When the (010) facet of blossite (copper pyrovanadate) (d_slab = 15.2 Å) is calculated with HISS (remark: not the ground state), the electron affinity is 4.9 eV. When Ru_Mo^0 (next to 8 Mo) in Mo8Ru in I4/mmm (supercell size: 27 atoms) is calculated with hybrid DFT (HSE06), the average DOS within approximately ±0.4 eV of the Fermi level is 0.677 states/eV per atom.